Formula  Space group  System  Functional  Remark  Result
Fe4Pt  I4/m  Al interstitial  r²SCAN  with the framework broken  binding energy of one added Al atom -3.73 eV
LiCuHfSe3  Pnma  -  r²SCAN  -  net moment 0.0 μB/atom
Ti2Sn3O10  Cmm2  -  r²SCAN  -  shear modulus 105 GPa; Young's modulus 271 GPa
ScZrNi2Sn2  R3m  -  r2SCAN+rVV10  33% if the elements aren't told apart  share of the equilibrium shape on its main form of face 28 %
Ba3GeO5  I4/mcm  ion: H, by: interstitial, directions: 3  r2SCAN (on a learned potential's structures, which DFT didn't relax again where its forces were small, with any size correction from that potential's own relaxations)  -  migration barrier for interstitial H in all three directions 1.287 eV
Pb4MnSn11Te16  Cm  -  r2SCAN+rVV10  -  net moment 0.0 μB/atom
(001) LuScRh8B8 surface  P-4m2  -  r²SCAN  -  adsorption energy of whole CH4 in r2SCAN -0.40 eV
Sn16Sb(BF4)7F28  Cm  (100) surface  r2SCAN+rVV10  perhaps lowered by a distortion  surface energy 0.2 J/m2
IrSb16Si15Te48  P1  -  r2SCAN+rVV10  -  energy of formation -0.1 eV/atom
(110) chalcopyrite copper aluminum diselenide surface  -  -  the study of adsorption in HSE06 (starting from r2SCAN's structures)  -  adsorption energy of S by HSE06 0.60 eV
Cu7In9S16  I-4  no spin  r2SCANh  -  calculated least direct gap 1.07 eV; density 4.66 g/cm³
Ag8In7TcTe8Se8  C2  (11-1) surface  r²SCAN  perhaps lowered by a distortion  surface energy 0.3 J/m2
(110) Mn2FeGa3 surface  Cmce  -  r²SCAN  -  work function 4.4 eV
Mg8MnSc15O32  C2/m  -  PBE0  the magnetic order is undecided  net moment 0.1 μB/atom
(20-21) BaSi4O9 surface  P321  -  r²SCAN  -  surface energy 1.3 J/m2
SrB2S4  P21/c  -  derived from a search for surface states (r2SCAN)  -  share of the crystal's semilocal gap that the face keeps 100 %
ferroelectric orthorhombic zirconium dioxide  -  substitutional As impurity at the Zr site  the study of a defect (r2SCAN, against HSE06's band edges)  -  defect's formation energy in mid-gap, under the growth that favours it 1.17 eV; defect's formation energy in mid-gap on its cheapest site, under the growth that favours it 1.17 eV
Ag2MgGeO4  I-4  -  HSE  -  net moment 0.0 μB/atom
thallium(I) fluoride (TlF)  Pbcm  -  HSE  -  calculated least direct gap 3.87 eV
CaMg2Pt  Cmcm  (041) surface  r²SCAN  -  work function 3.2 eV
UHf4C5  R-3m  -  r²SCAN  -  elongation of the equilibrium shape 1.01; flatness of the equilibrium shape 1; mean surface energy of the equilibrium shape 1.71 J/m²; formation energy of a 5 nm particle -0.704 eV per atom; sphericity of the equilibrium shape 0.81
Ca4Ta2O9  P-3c1  -  DD-RSH-CAM with spin-orbit coupling  -  calculated band gap 7.9 eV
Cd3BeS4  I-42m  face: (1 0 2), atoms: as cut  a search for surface states (r2SCAN)  -  calculated part of the gap that surface states fill 0.30 eV; calculated reach of filled surface states into the gap 0.03 eV; calculated reach of empty surface states into the gap 0.27 eV
(10-10) SrBe3O4 surface  P-62c  -  the study of adsorption in HSE06 (starting from r2SCAN's structures)  -  adsorption energy of F by HSE06 1.38 eV